First-principles data

crystal  space group  system  method  remark  result  expt.
β-platinum(II) iodide  -  (001) surface plane, 10.0-Å-thick slab  DFT (PBEsol)  -  surface energy γ 0.47 J m⁻²  -
Cu3Sn  #194  (0001) surface plane, 8.4-Å-thick slab  DFT-LDA  doubtful: it includes the strain energy of another functional's geometry  surface energy γ 1.53 J m⁻²  -
Sb2Se2Te  R3m  neutral Sb interstitial, under +2% of biaxial strain in the (0001) plane, 35-atom cell, from the pure elements  PBE+D3(BJ)  -  E_form 1.96 eV  -
Cl3PY2  #123  neutral point defect Cl_i, supercell size: 24 atoms  r2SCAN meta-GGA  -  maximum displacement of a host atom from its unrelaxed position 0.400 Å  -
Al2InN5Sc2  #166  neutral point defect v_In, supercell size: 40 atoms  DFT (PBEsol)  -  calculated largest energy gap near the Fermi level 1.565 eV; calculated gap between the highest occupied and lowest unoccupied levels 0.000 eV  -
C5SiTa6  -  (100)-oriented film, approx. thickness: 10 Å, orientation: {110} (parent cubic basis), substitution: Nb for outermost Ta  DFT (PBEsol)  -  E_vac − E_F 3.78 eV  -
B11 CuTi  -  (100) surface plane, 10.9-Å-thick slab  DFT (PBE)  -  density of states within about 0.2 eV of the Fermi energy 0.874 states/eV per atom  -
Sn2BiSb3Te8  Cm  -  rev-vdW-DF2  -  mean layer spacing 13.84 Å  -
AlGaSb2  #8  -  PET-OMAD-S (machine-learned potential)  -  polycrystalline transverse sound velocity 2.378 km/s; Debye temperature from elastic constants 256.6 K  -
hexagonal mercury(II) oxide  -  (0001) biaxial strain, ε_∥ = -0.75%  HSE06@PBE  -  calculated largest energy gap near the Fermi level 2.190 eV; calculated gap between the highest occupied and lowest unoccupied levels 2.190 eV  unstrained HgO (Pnma): band gap = 2.15 eV (300 K)
CaMgS2  #166  (10-10) surface plane, 4.5-Å-thick slab  PBE+D3  -  CBM depth below vacuum 2.81 eV  -
PtAl2  I4/mcm  (100) surface, 15.2 Å film  DFT (PBE)  -  ⟨d_NN⟩ 2.594 Å; slab thickness d between the centres of the outermost atoms 13.51 Å; shortest nearest-neighbor distance 2.529 Å  -